Computed values

A sheet of Zr2Sn2S7Se (Pm) (1 layer) was studied in r2SCAN+rVV10, where its formation energy per atom equals -1.08 eV per atom.
Within rSCAN, Mg4IrPtSi2 (P-6m2) is found to have a density of electronic states g(E) within roughly 0.4 eV on either side of the Fermi level of 0.169 states/eV per atom.